DFT results

According to r²SCAN, Ru migration by the vacancy mechanism in TaN [P-6m2] (WC-type, on Ta's site, paired with a vacancy of Ta) (remark: 1 of the search's elastic bands or relaxations gave no result, which could hide a lower path) has a 2D migration barrier in the (0 0 1) plane of 3.77 eV, an energy of the highest saddle point for an impurity jump of 3.47 eV and an upper limit of the migration energy for three-dimensional diffusion of 4.70 eV.
At the r²SCAN level, the (001) face of tetragonal ScMnRh$_{2}$ [P4/mmm, No. 123] (top layer ScMn, then 2 Rh and, on the other side, top layer 2 Rh, then ScMn) shows a mean specific surface energy of 2.19 J m-2 and an isotropic part of the mean tensile surface stress of 1.3 N/m.